Simulation summary

When Hf2AlC MAX phase in P63/mmc is calculated with N12, the density of states within about 0.2 eV of the Fermi level is 0.307 states/eV per atom.
When a Nb<sub>3</sub>V<sub>3</sub>Pt<sub>2</sub>(10-10) slab in R32 (10.1 Å film) is calculated with r²SCAN, the density of states within about 0.2 eV of the Fermi level is 1.207 states/eV per atom.
When an In<sub>2</sub>GaTe<sub>3</sub>(100) slab in C2/m (6.4 Å film) is calculated with DFT-LDA, the density of states within about 0.2 eV of the Fermi level is 0.436 states/eV per atom.
We ran r²SCAN on Rh<sub>8</sub>Co in I4/mmm (remark: not the ground state) and found that its density of states within about 0.2 eV of the Fermi level is 1.433 states/eV per atom, its spin polarisation near the Fermi level is 18.28 % and its largest spin moment on one atom is 2.099 μB.
We ran vdW-DF-C09 on HfTiMoNi in P4mm and found that its density of states within about 0.2 eV of the Fermi level is 0.863 states/eV per atom and its mean Fermi velocity is 3.278 10⁵ m/s.
We ran r²SCAN on the (11-20) surface of MoRu2Co in P-6m2 (4.0 Å film) and found that its density of states within about 0.2 eV of the Fermi level is 0.729 states/eV per atom, its spin polarisation near the Fermi level is -19.21 % and its largest spin moment on one atom is 2.127 μB.
We ran MS-B86bl on the (10-10) surface of TiPdAl in P63/mmc (11.5 Å film) and found that its density of states within about 0.2 eV of the Fermi level is 0.878 states/eV per atom.
When a Pt<sub>3</sub>Ga(101) slab in I4/mcm (4.5 Å film) is calculated with rev-vdW-DF2 (remark: doubtful), the density of states within about 0.2 eV of the Fermi level is 0.933 states/eV per atom.
When a CeOs<sub>2</sub>Si<sub>2</sub>(100) slab in I4/mmm (4.2 Å film) is calculated with GGA-PBEsol (remark: doubtful), the density of states within about 0.2 eV of the Fermi level is 1.022 states/eV per atom.
We ran GGA-PBEsol on Pt<sub>2</sub>Ni<sub>5</sub>Ga<sub>2</sub> in C2/m and found that its density of states within about 0.2 eV of the Fermi level is 1.137 states/eV per atom.
We ran HISS on a TaMo<sub>8</sub>(110) slab in I4/mmm (13.3 Å film) and found that its density of states within about 0.2 eV of the Fermi level is 0.485 states/eV per atom.
When SrMgAu2Zn2 in P-3m1 is calculated with r²SCAN, the density of states within about 0.2 eV of the Fermi level is 0.383 states/eV per atom.
When Ti<sub>2</sub>Co<sub>2</sub>NiSi<sub>4</sub> in P-3m1 is calculated with HSE, the density of states within about 0.2 eV of the Fermi level is 0.344 states/eV per atom.
When ZrAu<sub>2</sub> in I4/mmm is calculated with r²SCAN, the density of states within about 0.2 eV of the Fermi level is 0.547 states/eV per atom and the mean Fermi velocity is 2.582 10⁵ m/s.
When Ru<sub>4</sub>AuAl<sub>5</sub> in P4/mmm is calculated with r2SCAN+rVV10, the density of states within about 0.2 eV of the Fermi level is 0.501 states/eV per atom.
When a Ta<sub>2</sub>NbAsP<sub>2</sub>(010) slab in Amm2 (14.9 Å film) is calculated with HSE, the density of states within about 0.2 eV of the Fermi level is 0.192 states/eV per atom.